* MgCuAs (#156), neutral Cu vacancy defect (v_Cu) (7-fold site), 54-atom cell: r2SCAN meta-GGA average nearest-neighbor outward relaxation at the defect site -0.069 Å, maximum atomic displacement in the host lattice 0.496 Å